{"compound": "Mo2C", "space_group": "P-31m, no. 162", "system": "temperature: 300 K", "method": "r2SCAN", "remark": "metallic, and in good metals electrons carry most of the heat; the lattice part leaves out scattering by electrons, so may be too high", "electronic thermal conductivity κe at 300 K estimated using the Wiedemann-Franz law [W/m-K]": 15, "lattice thermal conductivity κL of an individual 100 nm crystallite along the a axis [W/m-K]": 10, "lattice thermal conductivity along the b axis within a single 100 nm grain [W/m-K]": 10, "intragranular κ_lat along the c axis (grain size 100 nm) [W/m-K]": 9.0}